Simulation summary

Calculations on S-for-Ti substitution at the (011) twin boundary of C54-TiSi₂ (3.53 nm⁻² solute, setting a < b < c) with LAK + Landauer transport (remark: the same calculation in r2SCAN missed its lab check on pure metals' clean boundaries; may not be converged) yield an excess specific resistance relative to the clean boundary of 1.19 fΩ m², an area-specific resistance of 2.01 fΩ m², a mean electron reflectance of 55.3 % and an area-normalised Landauer conductance, G/A of 0.2753 ×10¹⁵ S/m².
With r2SCAN, we obtain for an O-vacancy complex with 2 N in place of 2 neighboring O, near the interface between amorphous HfO₂ and the amorphous In₂O₃ beneath it (0.0 Å into the a-HfO₂ from interface 1) (remark: one site in one model; a lower structure may be missing; includes a wider rearrangement of the stack; an unsure charge correction; not checked against measurements) a passivation reaction energy (negative if exothermic) exchanging atoms with N₂ molecules and O₂ molecules, Fermi level at mid-gap of amorphous In₂O₃ of 6.66 eV.
Calculations on an O atom (bonded to 3 In and 1 Zn; to 1 In, 1 Ga and 1 Zn without the defect; 3.36 Å from the defect) at interstitial H (charge -1; as a hydroxyl; nearest metals Ga at 2.4 Å, Zn at 2.6 Å, Ga at 2.6 Å, Ga at 2.6 Å and In at 2.9 Å) in amorphous phase of In-Ga-Zn-O with 2:1:1 cation stoichiometry with r2SCAN (remark: not checked against measurements; a learned potential made the glass; the structure isn't a minimum in HSE06; metals trap two of the electrons, and in HSE06 such forms are almost never as stable as charge +1; includes a lasting rearrangement of the glass; without the cell's charged background, about 0.2 eV higher per unit of positive charge; with the core hole its sign may differ) yield an initial-state chemical shift of the O 1s binding energy from its mean in the defect-free film of 0.04 eV and an O 1s binding energy shift in the initial-state approximation, relative to the same atom without the defect of 0.02 eV.
With HSE06, we obtain for γ-Nb₄N₃ [I4/mmm] (r2SCAN lattice parameters and atomic positions) a specific Sharvin conductance, (001) plane of 0.532 ×10¹⁵ S/m², a specific Sharvin conductance, (100) plane of 0.750 ×10¹⁵ S/m², a specific Sharvin conductance, (110) plane of 0.713 ×10¹⁵ S/m², a specific Sharvin conductance, (101) plane of 0.741 ×10¹⁵ S/m² and a specific Sharvin conductance, (111) plane of 0.722 ×10¹⁵ S/m².
With r2SCAN+rVV10, we obtain for a freestanding (101)-oriented tetragonal Hf₀.₅Zr₀.₅O₂ (P42/nmc) thin film with a thickness of 2 cation layers (Miller indices referred to a 3.6 × 3.6 × 5.2 Å cell, alternating Hf and Zr planes, 4 O each replaced by 2 F per surface per 45 Å² cell) (remark: not checked against measurements; the film left that phase as it relaxed, and what it became depends on the search; the phase may yet survive in DFT) an average bond length d_avg of surface O coordinated to 3 metal atoms of 2.06 Å, an average Bader charge on surface O atoms bonded to 3 cations of -1.25 e, an average bond length d_avg of surface O coordinated to 4 metal atoms of 2.21 Å and an average Bader charge on surface O atoms bonded to 4 cations of -1.33 e.
Calculations on the gas-phase DEA channel SnH₂(OH₂) + e⁻ → SnH(OH₂)⁻ (as loosely bound fragments) + H with B2GP-PLYP-D3(BJ)//ωB97X-D3(BJ) (remark: not checked against measurements) yield a thermodynamic threshold energy at 0 K of 1.51 eV.
With PBE0-D3(BJ)//ωB97X-D3(BJ), we obtain for the gas-phase dissociation Mo(MeCp)(NO) → Mo(NO) + MeCp (remark: not checked against measurements; a ground state's spin is unsure) a bond dissociation energy at 0 K of 3.46 eV.
Calculations on one In atom filling a single Ir vacancy 3.5 Å beneath the Si-terminated (011) facet of IrSi (cell edges b₀ < a₀ < c₀) with BEEF-vdW on rescaled rev-vdW-DF2 geometries (remark: the same calculation in rev-vdW-DF2 missed its lab check on pure metals; a whole plane shifted sideways, so it may depend on the slab's size) yield an E_form(In_Ir) with respect to InH₃(g) − 3/2 H₂(g) and solid Ir of -0.02 eV.
Calculations on one CO molecule in porous organosilicate glass (SiCOH) with a CH3:Si ratio of 2:3 (Si₂₇C₁₈O₄₅H₅₄ model) (at the TS, bottleneck of one cell, d(center–nearest atom) = 2.93 Å in the unperturbed host, guest–host d_min = 2.85 Å for C···H) with r2SCAN+rVV10 (remark: the glass is a bond-switching model; what the saddle joins is unconfirmed; a lower path may be missing; the top is approximate, as no saddle converged) yield a guest harm. vib. freq. (highest, glass fixed) of 2190 cm⁻¹, a rigid-host harmonic frequency ω of guest mode 2 (in descending order of frequency) of 90 cm⁻¹, a 3rd highest harmonic frequency of the guest (host atoms fixed) of 70 cm⁻¹ and a 4th highest harmonic eigenfrequency of the guest with the glass immobilised of 30 cm⁻¹.
Calculations on a surface Al atom (bonded to 6 O; 0.7 Å below the adsorbate-free surface's top heavy atom) beside the adsorbed product of the step SiMe3Cl → SiMe3* + Cl* on clean (0001)-oriented α-Al₂O₃ surface (coverage = 0.73/nm2) with r2SCAN ΔSCF on r2SCAN+rVV10 geometries (remark: its lab check passed, but had no case like this; the product may have lower forms) yield an aluminum 2p3/2 core-electron binding energy shift (ΔCEBE) from the same level in the substrate of 0.03 eV, an Al 2p3/2 initial-state shift vs. the substrate line of -0.08 eV and an Al 2p3/2 core-level shift from the substrate line (final-state part only) of 0.11 eV.
With HSE06 on r2SCAN geometries, we obtain for an O atom (bonded to 1 In, 1 Ga and 2 Zn; 2.52 Å from the defect) at an O vacancy (charge 0; the missing O was bonded to 2 In, 1 Ga and 1 Zn; nearest metals In at 1.6 Å, In at 2.0 Å, Zn at 2.5 Å, Ga at 2.8 Å and Zn at 3.6 Å) in amorphous phase of In-Ga-Zn-O with 5:1:3 cation stoichiometry (remark: such values missed their lab check; a learned potential made the glass; the sign means little, as η is near 1) a ¹⁷O QCC (C_Q) of 3.13 MHz.
With transition-state theory with Eckart tunneling on ωB97M-V//ωB97X-D3(BJ), we obtain for the O-transfer channel of the gas-phase MoOCl₄ + CO reaction leading to MoCl₄ + CO₂ (remark: this method missed its lab check on rates; needs a change of spin, so may be far slower; a far lower saddle may exist) a log10 k_HPL (singlet pathway, T = 100 °C, k in cm³/molecule/s) of -37.2, a log10 k_HPL (singlet pathway, T = 200 °C, k in cm³/molecule/s) of -32.2, a log10 k_HPL (singlet pathway, T = 300 °C, k in cm³/molecule/s) of -28.9 and a log10 k_HPL (singlet pathway, T = 400 °C, k in cm³/molecule/s) of -26.6.
Calculations on an O atom (neighbours Ga at 1.92 Å (which has 5 O), In at 2.17 Å (6 O), In at 2.20 Å (5 O), In at 2.32 Å (5 O)) in amorphous In-Ga-Zn oxide (In:Ga:Zn = 3:2:1) (defect-free, quenched sample 1) with LAK ΔSCF on r2SCAN geometries (remark: not checked against measurements; a learned potential made the glass) yield a ΔBE(O 1s) relative to the O mean in the defect-free film of -0.06 eV.
Calculations on tetragonal (P42/nmc) ZrO2 with Al on 6.25% of the cation sites and compensating vacancies on 1.56% of the O sites (clamped to the polar phase's (111) plane at 0% biaxial strain, in its own lowest orientation, one quasi-random Zr30Al2O63 cell) with r2SCAN+rVV10 yield a volumetric mass density of 5.877 g/cc and an effective IR-active phonon frequency of 223 cm⁻¹.
With transition-state theory on rev-vdW-DF2//r2SCAN+rVV10, we obtain for the reaction Si2H6(g) → Si2H5* + H* (dissociative adsorption) at the two atoms of one dimer (bare Ge and bare Ge) on clean strained-Ge (001) surface (2×1, +1.5% in-plane strain) (2.64 nm² surface cell) (remark: r2SCAN+rVV10 missed its lab check on barriers) a log10 of the rate in s⁻¹ per unoccupied site for gas-phase reactant at 1 Torr crossing the barrier at 300 °C of 0.3, a log10 of the rate in s⁻¹ per unoccupied site for gas-phase reactant at 1 Torr crossing the barrier at 400 °C of 0.5, a log10 of the rate in s⁻¹ per unoccupied site for gas-phase reactant at 1 Torr crossing the barrier at 500 °C of 0.7, a log10 k (s⁻¹) for barrier crossing from the adsorbed state, 300 °C of 7.6, a log10 k (s⁻¹) for barrier crossing from the adsorbed state, 400 °C of 8.3 and a log10 k (s⁻¹) for barrier crossing from the adsorbed state, 500 °C of 8.8.
With r2SCAN+rVV10, we obtain for C_N substitutional defect at the 180° DW on (21-30) in wz-AlN (kinked IDB* (one kink per 2½ cells) advancing by kink motion, +4% biaxial strain in the plane normal to the polar axis, defect charge -1, wall area per defect 83 Å²) (remark: not checked against measurements; uncorrected for its images' field, which can attract the wall) an energy barrier for the domain wall to step through the defect in the easier direction of 0.506 eV, a barrier to the wall stepping through the defect in the less favorable direction of 0.508 eV, an overall energy barrier for the domain wall to pass the defect, easier direction of 0.728 eV and an overall migration barrier of the domain wall past the defect in the harder direction of 0.740 eV.